Calculated properties

| compound | symmetry | system | theory | remark | result |
|---|---|---|---|---|---|
| Ga$_2$ZnSe$_4$ | P-42m, tetragonal | Se vacancy (VSe), in the growth regime where the defect forms most readily | r2SCAN with HSE06 band edges | further charges may be stable | formation energy in the +2 charge state with the Fermi level at the valence band maximum 0.21 eV; formation energy in the +1 charge state with the Fermi level at the valence band maximum 1.37 eV; formation energy in the 0 charge state with the Fermi level at the valence band maximum 1.95 eV; formation energy in the -1 charge state with the Fermi level at the valence band maximum 3.98 eV; formation energy in the -2 charge state with the Fermi level at the valence band maximum 5.84 eV |
| Al$_5$Mo | R-3c, rhombohedral | (10-11) face, outermost layer Al, subsurface Mo | DFT-r2SCAN | - | work function φ 4.29 eV |